{"formula": "O3 adsorbed on TiN(111), with a full layer of F in the places of the next N", "case": "coverage 1.08 per nm², intact", "xc": "rev-vdW-DF2", "remark": "an idealized termination; at best metastable, as a reacted form is lower in r2SCAN+rVV10; a bond of the surface opens", "shortest O(adsorbate)-Ti(surface) bond length [angstrom]": 2.04}